First-principles data

| Formula | Symmetry | System | Functional | Minimum optical phonon frequency ω_min at the Γ point (imaginary modes negative) [1/cm] |
|---|---|---|---|---|
| ZnGe2O5 | Cmcm | - | SevenNet-l3i5 (machine-learned potential) | 92.51 |
| tetragonal NiRuAl2 | No. 123 | - | DFT (PBEsol) | 166.9 |
| Cu2AgSn | Fm-3m | - | PET-OMat-S (machine-learned potential) | 112.0 |
| Ca2ZnN2 | I4/mmm | +2.4% uniaxial strain along [110], other dimensions held | DFT (PBE) | 136.8 |